a (11-20)-oriented trigonal AlGaIn2N4 surface (P3m1) (slab thickness = 5.1 Å) was studied in PBE, where its mean distance to the nearest neighbour equals 1.938 Å, its distance between the film's outermost nuclei equals 3.672 Å and its shortest distance between two atoms equals 1.813 Å.
a (110)-oriented rocksalt PbSe surface (Fm-3m) (slab thickness = 4.4 Å) was studied in LDA, where its mean distance to the nearest neighbour equals 2.794 Å, its distance between the film's outermost nuclei equals 1.993 Å and its shortest distance between two atoms equals 2.794 Å.
a (10-10)-oriented trigonal Bi2NiPd surface (P-3m1) (slab thickness = 11.0 Å) was studied in PBE, where its mean distance to the nearest neighbour equals 2.703 Å, its distance between the film's outermost nuclei equals 9.483 Å and its shortest distance between two atoms equals 2.682 Å.
The (010) surface of TaNbW2O8 (Cmm2) (10.5 Å film) was studied in PBEsol, where its mean distance to the nearest neighbour equals 1.957 Å, its distance between the film's outermost nuclei equals 9.749 Å and its shortest distance between two atoms equals 1.869 Å.